{"formula": "bare bixbyite In2O3(111)", "case": "Cl atom (in Cl3Zr; bonded to Zr, and to In of the surface; one of 2 alike) of reacted ZrCl4 (split into Cl3Zr (on In and O) and Cl (on In)), coverage 0.56 per nm²", "xc": "r2SCAN on r2SCAN+rVV10 geometries", "remark": "other products may be lower", "initial-state Bader charge of Cl (no core hole) [e]": -0.66, "Bader charge of Cl with the core hole (hole charge included) [e]": 0.04, "number of electrons gained by the adsorbate on core-hole formation from Bader analysis, which overestimates the charge transfer": 0.25, "initial-state Cl 2p3/2 CLS range over like atoms (max − min) [eV]": 0.26}
{"formula": "bare monoclinic HfO2(-111)", "case": "Cl atom (in Cl3Ge; bonded to Ge) of reacted GeCl4 (split into Cl3Ge (on Hf and O) and Cl (on Hf)), coverage 0.76 per nm²", "xc": "r2SCAN on r2SCAN+rVV10 geometries", "remark": "other products may be lower", "initial-state Bader charge of Cl (no core hole) [e]": -0.46, "Bader charge of Cl with the core hole (hole charge included) [e]": 0.17, "number of electrons gained by the adsorbate on core-hole formation from Bader analysis, which overestimates the charge transfer": 0.23}
{"formula": "clean AlN(101̄0)", "case": "Cl atom (in Cl3Ti; bonded to Ti, and to Al of the surface; Cl-Ti 2.49 Å, Cl-surface Al 2.27 Å) of the adsorbed product of the step TiCl4 → TiCl3* + Cl*, 1.08 nm⁻² coverage", "xc": "r2SCAN on r2SCAN+rVV10 geometries", "remark": "the product may have lower forms", "initial-state Bader charge of Cl (no core hole) [e]": -0.77, "Bader charge of Cl with the core hole (hole charge included) [e]": -0.05, "number of electrons gained by the adsorbate on core-hole formation from Bader analysis, which overestimates the charge transfer": 0.21}
{"formula": "bare θ-TaN(0001), ending in Ta", "case": "Cl atom (bonded to 3 Ta of the surface) of reacted MoO2Cl2 (split into ClMo (on Ta), 2 × O (on Ta) and Cl (on Ta)), 1.12 nm⁻² coverage", "xc": "r2SCAN on r2SCAN+rVV10 geometries", "remark": "the surface is metastable, as it has a lower form; other products may be lower", "initial-state Bader charge of Cl (no core hole) [e]": -0.64, "Bader charge of Cl with the core hole (hole charge included) [e]": -0.10, "number of electrons gained by the adsorbate on core-hole formation from Bader analysis, which overestimates the charge transfer": 0.56}
{"formula": "zinc-blende ZnSe", "sg": "F-43m", "case": "Cl on Se's site next to a vacancy of Zn, charge -1, atom: Cl with 3 Zn at 2.47 to 2.48 Å, part of the defect", "xc": "r²SCAN", "ground-state partial charge on chlorine from Bader analysis [e]": -0.64}
{"formula": "hydroxyl-covered α-Al₂O₃(11̄02) bearing 4.1 bridging and 4.1 terminal OH per nm²", "case": "Cl atom (bonded to Hf; accepting an H bond from O; one of 2 alike) of intact adsorbed HfCl4, 0.82 nm⁻² coverage", "xc": "r2SCAN on r2SCAN+rVV10 geometries", "remark": "a bond of the surface opens", "initial-state Bader charge of Cl (no core hole) [e]": -0.65, "Bader charge of Cl with the core hole (hole charge included) [e]": 0.07, "number of electrons gained by the adsorbate on core-hole formation from Bader analysis, which overestimates the charge transfer": 0.21, "initial-state Cl 2p3/2 CLS range over like atoms (max − min) [eV]": 0.20}
{"formula": "(101) surface of α-cristobalite SiO₂ with a single-silanol density of 4.9 nm⁻²", "case": "Cl atom (in C2H7Cl2HfN2; bonded to Hf; accepting an H bond from O; one of 2 alike) of the adsorbed product of the step O-HfCl3* + Me2NNH2 → O-HfCl2(NHNMe2)* + HCl (earlier: HfCl4 binds at O-H and loses Cl as HCl), 0.61 nm⁻² coverage", "xc": "r2SCAN on r2SCAN+rVV10 geometries", "remark": "the product may have lower forms", "initial-state Bader charge of Cl (no core hole) [e]": -0.68, "Bader charge of Cl with the core hole (hole charge included) [e]": 0.07, "number of electrons gained by the adsorbate on core-hole formation from Bader analysis, which overestimates the charge transfer": 0.13}
{"formula": "Si(111)-2×2 with adatoms plus rest atoms, clean", "case": "Cl atom (bonded to Hf; Cl-Hf 2.30 Å) of intact adsorbed HfCl4, 0.65 nm⁻² coverage", "xc": "r2SCAN on r2SCAN+rVV10 geometries", "remark": "the real surface's full reconstruction is left out; partly dissociated, with a bond stretched by over 18%; at best metastable, as a reacted form is lower", "initial-state Bader charge of Cl (no core hole) [e]": -0.57, "Bader charge of Cl with the core hole (hole charge included) [e]": 0.10, "number of electrons gained by the adsorbate on core-hole formation from Bader analysis, which overestimates the charge transfer": 0.32}
{"formula": "TiC", "sg": "Fm-3m", "case": "Cl migration by the interstitial mechanism, at rest Cl takes a site of C and pushes that atom out, at the highest saddle for diffusion in three dimensions, Cl next to 4 Ti and 2 C, host C displaced off the lattice sites", "xc": "r²SCAN", "Cl Bader charge [e]": -0.82, "volume of the Cl atom's Bader basin [Å³]": 17.0}
{"formula": "pristine rhodium (111) substrate", "case": "Cl atom (bonded to Mo, and to 2 Rh of the surface; one of 2 alike) of intact adsorbed MoCl5, 1.01 nm⁻² coverage", "xc": "r2SCAN on r2SCAN+rVV10 geometries", "remark": "includes a rearrangement of the slab", "initial-state Bader charge of Cl (no core hole) [e]": -0.45, "Bader charge of Cl with the core hole (hole charge included) [e]": -0.02, "number of electrons gained by the adsorbate on core-hole formation from Bader analysis, which overestimates the charge transfer": 0.70}
{"formula": "additional Cl atom in a-Ru₈₀P₂₀", "case": "in one cell, at the highest saddle of the easiest endless path, with nearby atoms Ru 2.25, Ru 2.27, Ru 2.29, Ru 2.37 Å away", "xc": "r²SCAN", "remark": "a learned potential made the glass", "q_Bader(Cl) [e]": -0.48, "approximate partial volume of Cl [Å³]": 21.6, "maximum host-atom displacement (Ru atom) [angstrom]": 1.32}
{"formula": "pristine platinum (111) substrate", "case": "Cl atom (bonded to 3 Pt of the surface) of the adsorbed product of the step WCl5 → WCl4* + Cl*, 0.94 nm⁻² coverage", "xc": "r2SCAN on r2SCAN+rVV10 geometries", "remark": "the program warned about the relaxation's electronic state; the product may have lower forms", "initial-state Bader charge of Cl (no core hole) [e]": -0.30, "Bader charge of Cl with the core hole (hole charge included) [e]": 0.04, "number of electrons gained by the adsorbate on core-hole formation from Bader analysis, which overestimates the charge transfer": 0.72}
{"formula": "clean CoSi₂(111) with the surface stacking sequence Si/Co/Si", "case": "Cl atom (in Cl5W; bonded to W; Cl-W 2.37 Å) of reacted WCl6 (split into Cl5W (on Co and Si) and Cl (on Si)), 0.91 nm⁻² coverage", "xc": "r2SCAN on r2SCAN+rVV10 geometries", "remark": "other products may be lower", "initial-state Bader charge of Cl (no core hole) [e]": -0.51}
{"formula": "clean β-Ga₂O₃(010) surface", "case": "Cl atom (bonded to 2 Ga of the surface) of reacted BCl3 (split into BCl2 (on Ga and O) and Cl (on Ga)), 0.73 nm⁻² coverage", "xc": "r2SCAN on r2SCAN+rVV10 geometries", "remark": "the surface is metastable, as it has a lower form; other products may be lower", "initial-state Bader charge of Cl (no core hole) [e]": -0.54, "Bader charge of Cl with the core hole (hole charge included) [e]": 0.10, "number of electrons gained by the adsorbate on core-hole formation from Bader analysis, which overestimates the charge transfer": 0.34}
{"formula": "OH-terminated m-ZrO₂(1̄11) (4.5 bridging OH nm⁻²)", "case": "Cl atom (in CH3AlCl; bonded to Al, and to Zr of the surface) of the adsorbed product of the step O-H* + AlMe2Cl → O-AlMeCl* + CH4, 0.75 nm⁻² coverage", "xc": "r2SCAN on r2SCAN+rVV10 geometries", "remark": "the product may have lower forms", "initial-state Bader charge of Cl (no core hole) [e]": -0.80, "Bader charge of Cl with the core hole (hole charge included) [e]": -0.01, "number of electrons gained by the adsorbate on core-hole formation from Bader analysis, which overestimates the charge transfer": 0.18}
{"formula": "Mo₂C", "sg": "Pbcn, no. 60", "case": "interstitial Cl (Clᵢ) diffusion, at the highest saddle for in-plane diffusion in (010), Cl coordinated by 6 Mo and 4 C, host C displaced off lattice sites", "xc": "r²SCAN", "Cl Bader charge [e]": -0.80, "volume of the Cl atom's Bader basin [Å³]": 13.6}